Task: estimate the ωB97M-V/C-PCM//B3LYP-D4 result for the acidic hydrolysis of Si(NHSiH3)2(OH)-OSiH3 (a SiON cluster model) at the Si-O bond by H3O⁺ in aqueous solution (extra explicit waters: 3, etchant: 1 M, mechanism: associative) (remark: this method missed its lab check; the change with temperature is unreliable).
Answer: decadic logarithm of the Eyring–Polanyi rate per bond in s⁻¹ at 80 °C with etchant at 1 mol dm⁻³ 1.3 and decadic logarithm of the Eyring–Polanyi rate per bond in s⁻¹ at 160 °C with etchant at 1 mol dm⁻³ 1.3

Task: estimate the r2SCAN-D4/SMD//B3LYP-D4 result for Si–Si bond breaking by F⁻ attack on SiH2(OH)-SiH(SiH3)2 in water (cluster model for Si) (extra explicit waters: 3, etchant: 1 M, mechanism: associative) (remark: this method missed its lab check; the change with temperature is unreliable).
Answer: decadic logarithm of the Eyring–Polanyi rate per bond in s⁻¹ at 80 °C with etchant at 1 mol dm⁻³ 6.0

Task: estimate the r2SCAN-D4/SMD//B3LYP-D4 result for aqueous-phase oxidation by peroxyacetic acid of the Si-Si bond in silicon modeled as a Si(SiH3)2(OH)-SiH3 cluster (with 3 extra water molecules treated explicitly, 1 mol L⁻¹ etchant, oxidation via a multistep mechanism) (remark: this method missed its lab check; the change with temperature is unreliable).
Answer: decadic logarithm of the Eyring–Polanyi rate per bond in s⁻¹ at 80 °C with etchant at 1 mol dm⁻³ -0.4

Task: estimate the DLPNO-CCSD(T)/CBS//B3LYP-D4 plus ωB97M-V/SMD solvation result for the splitting of the silicon model compound SiH(SiH3)(OH)-SiH3 at the Si-Si bond by H3PO4 in water (3 extra explicit H2O, [etchant] = 1 M, direct route, no adduct) (remark: this method missed its lab check; the change with temperature is unreliable).
Answer: decadic logarithm of the Eyring–Polanyi rate per bond in s⁻¹ at 80 °C with etchant at 1 mol dm⁻³ -7.1 and decadic logarithm of the Eyring–Polanyi rate per bond in s⁻¹ at 160 °C with etchant at 1 mol dm⁻³ -5.4

Q: What does LC-ωPBE-D3(BJ)/SMD//B3LYP-D4 give for the aqueous cleavage of the Si-Si bond of SiF-Si at a corner of a ten-atom cage cut from silicon and capped with H, as on a (111) face (a cluster model of silicon) by OH⁻ (3 further explicit waters, etchant at 1 mol/L, associative path) (remark: this method missed its lab check; the change with temperature is unreliable)?
A: The decadic logarithm of the Eyring–Polanyi rate per bond in s⁻¹ at 80 °C with etchant at 1 mol dm⁻³ is 3.2.

Task: estimate the PBE0-D3(BJ)/SMD//B3LYP-D4 result for Ga–Sb bond cleavage in Ga(OH)2(H2O)-SbH2 (a cluster model of GaSb) by OH⁻ in aqueous solution (hydrolysis in 1 M etchant with 3 extra explicit solvent waters) (remark: this method missed its lab check; the change with temperature is unreliable; the metal has fewer neighbors than in many solids, so may react far more easily than its film; the metal may hold too few waters; ωB97M-V's barriers on metals are below measured ones).
Answer: decadic logarithm of the Eyring–Polanyi rate per bond in s⁻¹ at 80 °C with etchant at 1 mol dm⁻³ 1.6

Task: estimate the r2SCAN-D4/SMD//B3LYP-D4 result for the breaking of the Ge-O bond in a cluster model of SiGe, GeH2(SiH3)-OH, on reaction with HCl in the aqueous phase (explicit solvation by 3 extra waters, 1 molar etchant in preassociated form, associative channel) (remark: this method missed its lab check; the change with temperature is unreliable).
Answer: log10 of the Eyring rate constant per bond (s⁻¹) at 80 °C and 1 M preassociated etchant 8.0

Q: What does DLPNO-CCSD(T)/CBS//B3LYP-D4 plus ωB97M-V/SMD solvation give for the aqueous cleavage of the Si-As bond of SiH2(OH)-AsH2 (a cluster model of arsenic-doped silicon) by water (in neat water with 3 additional explicit waters, direct route without adduct formation) (remark: this method missed its lab check; the change with temperature is unreliable)?
A: The per-bond log10 TST rate (rate in s⁻¹) in water alone at T = 80 °C is -0.8 and the per-bond log10 TST rate (rate in s⁻¹) in water alone at T = 160 °C is 0.5.